According to r2SCAN meta-GGA, a (10-10)-oriented surface of hexagonal HfRh3Ge2 [P6_3/mmc, no. 194] (3.7 Å thick layer) has a surface energy of 1.87 J/m^2.
According to r2SCAN meta-GGA, a (100)-oriented surface of tetragonal potassium tetrahydridoborate (4.6 Å thick layer) has a surface energy of 0.23 J/m^2.
According to HSE06 hybrid DFT, a (110)-oriented surface of tetragonal Sc2FeAg [P4/mmm, no. 123] (8.8 Å thick layer) (remark: doubtful: it includes the strain energy of another functional's geometry) has a surface energy of 1.75 J/m^2.
According to r²SCAN+SOC, a (0001)-oriented surface of trigonal In2Te [P-3m1, no. 164] (16.6 Å thick layer) has a surface energy of 0.31 J/m^2.
At the DFT (PBEsol) level, a (10-11)-oriented surface of trigonal PtAg2 [P-3m1, no. 164] (9.2 Å thick layer) shows a surface energy of 1.64 J/m^2.
According to N12, the (101) surface of Ru4CoAl5 [P4/mmm] (11.6 Å film) has a surface energy of 2.92 J/m^2.
According to DFT-LDA, a (001)-oriented surface of tetragonal Y2ZrSb3 [I4/mmm, no. 139] (9.0 Å thick layer) (remark: doubtful: it includes the strain energy of another functional's geometry) has a surface energy of 0.77 J/m^2.
According to r²SCAN+SOC, a (11-20)-oriented surface of rhombohedral Hf2GaC [R-3m, no. 166] (6.5 Å thick layer) (remark: doubtful: it includes the strain energy of another functional's geometry) has a surface energy of 2.52 J/m^2.
According to WC, a (001)-oriented surface of monoclinic Ti2CuAl [P2_1/m, no. 11] (22.5 Å thick layer) (remark: doubtful: it includes the strain energy of another functional's geometry) has a surface energy of 2.54 J/m^2.
At the DFT-LDA level, a (100)-oriented surface of tetragonal Sc2SnO2 [I4/mmm, no. 139] (5.3 Å thick layer) shows a surface energy of 1.17 J/m^2.
According to r2SCAN meta-GGA, the (100) surface of K3VO4 [I-42m] (8.3 Å film) has a surface energy of 0.48 J/m^2.
According to DFT (PBEsol), the (100) surface of LaYBC2 [I4mm] (7.5 Å film) (remark: doubtful: the cells may differ in a second way, such as a distortion that only some of them made, so their differences needn't come from the stated change) has a surface energy of 1.50 J/m^2.